crystal	symmetry	system	theory	remark	result
silicon	Fd-3m	Si-site Mn impurity at the Frank partial bounding an extrinsic stacking fault, Burgers vector 1/3⟨111⟩, line along ⟨110⟩, fault plane (111), core structure: 5/7 ring, with every atom fourfold, one defect per 15.4 Å of line	dielectric-dependent r²SCAN hybrid on r²SCAN geometries	the same calculation in r2SCAN missed its lab check	segregation energy to the dislocation for charge state 0, sign chosen so that positive means attraction 1.97 eV
GaAs	F-43m	Cd on Ga's site at the As core of the 30° Shockley partial, Burgers vector 1/6⟨112⟩, line along ⟨110⟩, glide plane (111), core structure: glide set, with its core atoms paired along the line, one defect per 16.0 Å of line	HSE06 on r²SCAN geometries	the same calculation in r2SCAN missed its lab check in Si; includes the potential of a charged line, which depends on the cell	binding energy to the dislocation (positive = attractive) at a Fermi level 0.12 eV above the VBM 0.57 eV; binding energy to the dislocation (positive = attractive) at a Fermi level 0.93 eV above the VBM 0.57 eV
SiC	F-43m	N on C's site at the C core of the 30° Shockley partial, Burgers vector 1/6⟨112⟩, line along ⟨110⟩, glide plane (111), core structure: glide set, with its core atoms paired along the line, one defect per 12.3 Å of line	HSE06 on r²SCAN geometries	the same calculation in r2SCAN missed its lab check in Si	segregation energy from the bulk (charge state +1) to the dislocation core (charge state 0), Fermi level at mid-gap, sign chosen so that positive means attraction 0.82 eV; segregation energy to the dislocation for charge state +1, sign chosen so that positive means attraction 0.40 eV